Calculated properties

Calculations on CaZn2Sb2 [P-3m1] (at 1.5 GPa) with DFT-r2SCAN yield a ΔV/V0 of -2.800 %.
With r2SCAN+rVV10, we obtain for AuCu3-type ScIn3 [Pm-3m] (remark: doubtful) a mean magnitude of the group velocity on the Fermi surface of 6.056 10⁵ m/s.
Calculations on trigonal Hf2N3V [No. 164] with PET-OMAD-S (machine-learned potential) yield a heat of formation of -1.65 eV/atom.
Calculations on trigonal AlCaHSi [No. 156] (same cell size and shape as SrAlSiH) with DFT (LDA) (remark: doubtful: the gap is so narrow that the bands may be inverted) yield a CBM effective mass of 0.24 mₑ.